Ga2AlPAs2 [Imm2] by PBE+D4 => CBM effective mass 0.09 mₑ
TiZrBa2O6 [#225], biaxially strained by +1% in the (001) plane by SCAN => CBM effective mass 0.67 mₑ
Al2YLaO6 [#121], uniaxial [100] strain of -1.6% by DFT (PBEsol) => CBM effective mass 0.63 mₑ
Zn3MgO4 [#6], biaxially strained by +0.75% in the (010) plane by PBEsol+D3 => CBM effective mass 0.20 mₑ
Mo2SSe3 [#164], biaxially strained by -1.5% in the (0001) plane by r2SCAN+D3(BJ) => CBM effective mass 0.58 mₑ
Hf3CaBa2O9 [#38], [100] axis strained by +2.4%, remaining dimensions unchanged by DFT (PBE) => CBM effective mass 0.56 mₑ
Li2H2SbCl [#6] by DFT (PBE) => CBM effective mass 0.09 mₑ
SnPbSc2O6 [#146], under +6.75% shear between [1-100] and [11-20] by DFT (PBEsol) => CBM effective mass 0.76 mₑ